* tetragonal La2Pd2Bi (space group P4/mbm, No. 127): r2SCAN+rVV10 EFG Vzz (La) -3.55 ×10²¹ V/m², asymmetry parameter of the electric field gradient at La 0.87, absolute value of eQV_zz/h at the lanthanum nucleus 17.7 MHz, highest ν_NQR(La) 3.48 MHz, EFG Vzz (Pd) 12.4 ×10²¹ V/m², asymmetry parameter of the electric field gradient at Pd 0.10
* Hf2V3Ge (space group P63/mmc): r2SCAN R at λ = 450 nm 50 %, R at λ = 550 nm 51 %, R at λ = 633 nm 54 %, R at λ = 650 nm 55 %
* monoclinic Ti8Sn2Bi (space group C2/m, No. 12): r2SCAN log-log slope of magnetic moment versus volume 1.88, inverse volume compressibility 102 GPa
* Ba2NiOsO6 (space group P-3m1): HSE06 computed energy gap 0.83 eV